First-principles data

With DFT (r2SCAN), we obtain for NaCl-type thorium monosulphide a DOS(E_F) (with SOC) of 0.63 per eV per atom.